First-principles data

r2SCAN+rVV10 run on clean GaAs(001)-c(4×4)β surface, reaction Sb(CH3)3(g) → Sb(CH3)2* + CH3* (dissociative adsorption) at the two atoms of one dimer (bare As and bare As), the dimer is the middle one of its block, 1.28 nm² cell finished: R(Sb-As) in the transition-state geometry, new bond = 5.06 Å, R(C-As) in the transition-state geometry, new bond = 2.31 Å, d(Sb–C) at the TS (bond cleaved) = 2.80 Å, lower bound on the size of the imaginary frequency along the reaction coordinate at the TS = 546 cm-1